Simulation summary

| formula | symmetry | case | functional | calculated band gap [eV] |
|---|---|---|---|---|
| Ag₃Au₈ | C2/m | under biaxial strain of +1.5% in the (001) plane | HSE06 | 0.0 |
| Pt₄Sc₅Si | P4/mmm | - | r²SCAN+rVV10 | 0.0 |
| C₆H₈N₂O₄S | P2₁/m | - | r²SCAN+D4 | 3.8 |
| KAlO2 | Pbca | -0.8% biaxial strain in the (001) plane | DD-r²SCANH | 8.3 |
| Bi₂SnCaO₈ | Cmmm | - | r²SCAN0 | 1.9 |
| V₃TaCs₄N₈ | P-4m2 | - | HSE06 | 1.5 |
| Pt₃W₂ | I4/mmm | - | SCAN | 0.0 |
| Zr3Rh2PdAlIn2 | Amm2 | +2% biaxial strain in the (001) plane | LDA | 0.0 |